Simulation summary

## monoclinic HfO2(-111) hydroxylated to 2.3 bridged and 2.3 terminal OH groups/nm², surface Hf atom (bonded to 6 O, and to Cl of the adsorbate; 1.5 Å below the adsorbate-free surface's top heavy atom; one of 2 alike) beside reacted SiMeCl3 (split into CH3Cl2Si (on Hf and O) and Cl (on Hf)), coverage 0.76 × 10¹⁴ cm⁻²
r2SCAN+rVV10 results
remark: other products may be lower
minimum Hf–O bond length: 1.99 Å
length of the longest hafnium–oxygen bond: 2.43 Å
surface–adsorbate Hf–Cl bond length: 2.49 Å